compound  case  method  QTAIM charge of the reacting Ru atom at the transition state [e]  QTAIM charge of the reacting C atom at the transition state [e]  QTAIM charge of the reacting H atom at the transition state [e]
bare Ru(0001) slab  reaction Ru(acac)3 → C15H20O6Ru* + H* (by C-H scission; Ru(acac)3 = tris(acetylacetonato)ruthenium) at a full inhibitor layer of acetic acid (bound by AcOH → C2H3O2* + ½ H2; 7.6 per nm²), less one molecule per cell,, simulation cell cross-section 1.57 nm²  r2SCAN+rVV10  0.11  -0.14  0.03